With LAK on r²SCAN geometries, we obtain for a Zn atom (bonded to 4 O; 3.74 Å from the defect) at an O vacancy holding two H (charge +2; as one H on metal and a hydroxyl; the missing O was bonded to 2 Ga and 1 Zn; nearest metals Ga at 2.0 Å, Zn at 2.1 Å, Ga at 2.5 Å, Ga at 3.1 Å and In at 3.4 Å) in non-crystalline InGaZnO4 (remark: such values missed their lab check; a learned potential made the glass) a ⁶⁷Zn C_Q of -24.2 MHz.